## Ba2NH (barium hydride nitride) (P-3m1), (11-20) slab, slab thickness = 7.7 Å
r2SCAN meta-GGA results
calculated direct gap E_g,dir: 0.604 eV

## HgSnBi2 intermetallic (Fm-3m), (110) slab, slab thickness = 10.8 Å
WC results
remark: doubtful: it includes the strain energy of another functional's geometry
E_surf: 0.49 J/m2

## YHOSe (010) (P21/m), slab thickness = 5.9 Å
HSE06 hybrid DFT results
E_surf: 0.68 J/m2

## vanadium platinum telluride (VPt3Te8) (P-3m1), neutral vacancy on the Pt sublattice (site 2 of 2), simulation box of 36 atoms
r2SCAN+D3(BJ) results
DOS within ~0.4 eV of E_F: 0.579 states/eV per atom
spin polarization near E_F: 32.65 %
total spin magnetic moment of the cell: 5.064 Bohr magnetons
largest single-site spin moment (m_max): 2.083 Bohr magnetons